First-principles data

* CaZn2P2 in P-3m1: AMSET without the carriers' screening of phonons (r²SCAN's bands fitted to HSE06's, with spin-orbit coupling) AMSET electron drift mobility at T = 600 K 49 cm2/V·s, (S²σ)_max (n-type, T = 600 K, AMSET) 28.0 μW/(cm K²), Seebeck coefficient calculated with AMSET at 600 K and an electron concentration of 10¹⁹ cm⁻³ -388 uV/K, ZT at optimal n-type doping (T = 600 K, assumed κL) 0.90, μe (AMSET, 600 K, second-best axis) 68 cm2/V·s, intrinsic electron–polar-phonon scattering rate at 600 K 96.6 per ps
* Hg2CdZnS4 in I-4, temperature: 600, bands: hse06, carriers: electrons, doping: 19: AMSET without the carriers' screening of phonons (r²SCAN's bands fitted to HSE06's, with spin-orbit coupling) AMSET electron drift mobility at T = 600 K 92 cm2/V·s, μe (AMSET, 600 K, second-best axis) 91 cm2/V·s, polar optical phonon (POP) fraction of intrinsic electron scattering at 600 K 96 %, intrinsic electron–polar-phonon scattering rate at 600 K 117.4 per ps, electron drift mobility μ computed using AMSET at a carrier density of 10¹⁹ cm⁻³ and 600 K 76 cm2/V·s, electrical conductivity at an electron concentration of 10¹⁹ cm⁻³ and 600 K (AMSET) 122 S/cm
* CsSb2S4 in P-1: AMSET without the carriers' screening of phonons (r²SCAN's bands fitted to HSE06's, with spin-orbit coupling) AMSET electron drift mobility at T = 600 K 7 cm2/V·s, (S²σ)_max (n-type, T = 600 K, AMSET) 3.4 μW/(cm K²), Seebeck coefficient calculated with AMSET at 600 K and an electron concentration of 10¹⁹ cm⁻³ -365 uV/K, ZT at optimal n-type doping (T = 600 K, assumed κL) 0.18, μe (AMSET, 600 K, second-best axis) 3 cm2/V·s, intrinsic electron–polar-phonon scattering rate at 600 K 350.4 per ps
* zinc-blende BeTe: AMSET without the carriers' screening of phonons (r²SCAN's bands fitted to HSE06's, with spin-orbit coupling) AMSET electron drift mobility at T = 600 K 116 cm2/V·s, (S²σ)_max (n-type, T = 600 K, AMSET) 30.6 μW/(cm K²), Seebeck coefficient calculated with AMSET at 600 K and an electron concentration of 10¹⁹ cm⁻³ -381 uV/K, ZT at optimal n-type doping (T = 600 K, assumed κL) 1.05, μe (AMSET, 600 K, second-best axis) 116 cm2/V·s, intrinsic electron–polar-phonon scattering rate at 600 K 28.9 per ps
* CdZn4Te5 in P3m1: AMSET without the carriers' screening of phonons (r²SCAN's bands fitted to HSE06's, with spin-orbit coupling) AMSET electron drift mobility at T = 600 K 219 cm2/V·s, (S²σ)_max (n-type, T = 600 K, AMSET) 3.6 μW/(cm K²), Seebeck coefficient calculated with AMSET at 600 K and an electron concentration of 10¹⁹ cm⁻³ -131 uV/K, ZT at optimal n-type doping (T = 600 K, assumed κL) 0.20, μe (AMSET, 600 K, second-best axis) 226 cm2/V·s, intrinsic electron–polar-phonon scattering rate at 600 K 54.2 per ps
* Mg3ZnTe4 in I-42m, temperature: 600, bands: hse06, carriers: electrons, doping: 19: AMSET without the carriers' screening of phonons (r²SCAN's bands fitted to HSE06's, with spin-orbit coupling) AMSET electron drift mobility at T = 600 K 104 cm2/V·s, μe (AMSET, 600 K, second-best axis) 102 cm2/V·s, polar optical phonon (POP) fraction of intrinsic electron scattering at 600 K 97 %, intrinsic electron–polar-phonon scattering rate at 600 K 82.6 per ps, electron drift mobility μ computed using AMSET at a carrier density of 10¹⁹ cm⁻³ and 600 K 72 cm2/V·s, electrical conductivity at an electron concentration of 10¹⁹ cm⁻³ and 600 K (AMSET) 116 S/cm
* Mg2CdTe3 in Cc: AMSET without the carriers' screening of phonons (r²SCAN's bands fitted to HSE06's, with spin-orbit coupling) AMSET electron drift mobility at T = 600 K 94 cm2/V·s, (S²σ)_max (n-type, T = 600 K, AMSET) 3.7 μW/(cm K²), Seebeck coefficient calculated with AMSET at 600 K and an electron concentration of 10¹⁹ cm⁻³ -176 uV/K, ZT at optimal n-type doping (T = 600 K, assumed κL) 0.19, μe (AMSET, 600 K, second-best axis) 92 cm2/V·s, intrinsic electron–polar-phonon scattering rate at 600 K 95.8 per ps
* half-Heusler YNiSb: AMSET without the carriers' screening of phonons (r²SCAN's bands fitted to HSE06's, with spin-orbit coupling) AMSET electron drift mobility at T = 600 K 105 cm2/V·s, (S²σ)_max (n-type, T = 600 K, AMSET) 131.1 μW/(cm K²), Seebeck coefficient calculated with AMSET at 600 K and an electron concentration of 10¹⁹ cm⁻³ -438 uV/K, ZT at optimal n-type doping (T = 600 K, assumed κL) 2.53, μe (AMSET, 600 K, second-best axis) 105 cm2/V·s, intrinsic electron–polar-phonon scattering rate at 600 K 29.7 per ps
* CaMgS2 in R-3m: AMSET without the carriers' screening of phonons (r²SCAN's bands fitted to HSE06's, with spin-orbit coupling) AMSET electron drift mobility at T = 600 K 15 cm2/V·s, (S²σ)_max (n-type, T = 600 K, AMSET) 8.2 μW/(cm K²), Seebeck coefficient calculated with AMSET at 600 K and an electron concentration of 10¹⁹ cm⁻³ -372 uV/K, ZT at optimal n-type doping (T = 600 K, assumed κL) 0.35, μe (AMSET, 600 K, second-best axis) 15 cm2/V·s, intrinsic electron–polar-phonon scattering rate at 600 K 258.5 per ps
* chalcopyrite LiAlTe2: AMSET without the carriers' screening of phonons (r²SCAN's bands fitted to HSE06's, with spin-orbit coupling) AMSET electron drift mobility at T = 600 K 43 cm2/V·s, (S²σ)_max (n-type, T = 600 K, AMSET) 15.0 μW/(cm K²), Seebeck coefficient calculated with AMSET at 600 K and an electron concentration of 10¹⁹ cm⁻³ -319 uV/K, ZT at optimal n-type doping (T = 600 K, assumed κL) 0.47, μe (AMSET, 600 K, second-best axis) 46 cm2/V·s, intrinsic electron–polar-phonon scattering rate at 600 K 92.1 per ps
* Sn2Se3 in Pnma: AMSET without the carriers' screening of phonons (r²SCAN's bands fitted to HSE06's, with spin-orbit coupling) AMSET electron drift mobility at T = 600 K 24 cm2/V·s, (S²σ)_max (n-type, T = 600 K, AMSET) 22.8 μW/(cm K²), Seebeck coefficient calculated with AMSET at 600 K and an electron concentration of 10¹⁹ cm⁻³ -419 uV/K, ZT at optimal n-type doping (T = 600 K, assumed κL) 0.87, μe (AMSET, 600 K, second-best axis) 16 cm2/V·s, intrinsic electron–polar-phonon scattering rate at 600 K 138.9 per ps
* Ag2CdSiS4 in Pmn21: AMSET without the carriers' screening of phonons (r²SCAN's bands fitted to HSE06's, with spin-orbit coupling) AMSET electron drift mobility at T = 600 K 54 cm2/V·s, (S²σ)_max (n-type, T = 600 K, AMSET) 3.5 μW/(cm K²), Seebeck coefficient calculated with AMSET at 600 K and an electron concentration of 10¹⁹ cm⁻³ -209 uV/K, ZT at optimal n-type doping (T = 600 K, assumed κL) 0.18, μe (AMSET, 600 K, second-best axis) 56 cm2/V·s, intrinsic electron–polar-phonon scattering rate at 600 K 120.0 per ps
* Ag2MgGeS4 in Pc, temperature: 600, bands: hse06, carriers: electrons, doping: 19: AMSET without the carriers' screening of phonons (r²SCAN's bands fitted to HSE06's, with spin-orbit coupling) AMSET electron drift mobility at T = 600 K 61 cm2/V·s, μe (AMSET, 600 K, second-best axis) 60 cm2/V·s, polar optical phonon (POP) fraction of intrinsic electron scattering at 600 K 93 %, intrinsic electron–polar-phonon scattering rate at 600 K 102.3 per ps, electron drift mobility μ computed using AMSET at a carrier density of 10¹⁹ cm⁻³ and 600 K 48 cm2/V·s, electrical conductivity at an electron concentration of 10¹⁹ cm⁻³ and 600 K (AMSET) 77 S/cm
* Li2Sn2Se3 in R-3m, temperature: 600, bands: hse06, carriers: electrons, doping: 19: AMSET without the carriers' screening of phonons (r²SCAN's bands fitted to HSE06's, with spin-orbit coupling) AMSET electron drift mobility at T = 600 K 36 cm2/V·s, μe (AMSET, 600 K, second-best axis) 46 cm2/V·s, polar optical phonon (POP) fraction of intrinsic electron scattering at 600 K 98 %, intrinsic electron–polar-phonon scattering rate at 600 K 182.9 per ps, electron drift mobility μ computed using AMSET at a carrier density of 10¹⁹ cm⁻³ and 600 K 32 cm2/V·s, electrical conductivity at an electron concentration of 10¹⁹ cm⁻³ and 600 K (AMSET) 51 S/cm
* KLiZnO2 in C2/m: AMSET without the carriers' screening of phonons (r²SCAN's bands fitted to HSE06's, with spin-orbit coupling) AMSET electron drift mobility at T = 600 K 11 cm2/V·s, (S²σ)_max (n-type, T = 600 K, AMSET) 1.5 μW/(cm K²), Seebeck coefficient calculated with AMSET at 600 K and an electron concentration of 10¹⁹ cm⁻³ -254 uV/K, ZT at optimal n-type doping (T = 600 K, assumed κL) 0.08, μe (AMSET, 600 K, second-best axis) 11 cm2/V·s, intrinsic electron–polar-phonon scattering rate at 600 K 378.9 per ps
* zinc-blende AlAs in F-43m: AMSET without the carriers' screening of phonons (r²SCAN's bands fitted to HSE06's, with spin-orbit coupling) AMSET electron drift mobility at T = 600 K 121 cm2/V·s, (S²σ)_max (n-type, T = 600 K, AMSET) 26.2 μW/(cm K²), Seebeck coefficient calculated with AMSET at 600 K and an electron concentration of 10¹⁹ cm⁻³ -344 uV/K, ZT at optimal n-type doping (T = 600 K, assumed κL) 0.93, μe (AMSET, 600 K, second-best axis) 121 cm2/V·s, intrinsic electron–polar-phonon scattering rate at 600 K 37.2 per ps